DFT results

Calculations on Mg4PtZnGe2 [P-6m2] with r2SCAN meta-GGA yield a cell volume per atom of 18.4 Å^3/atom.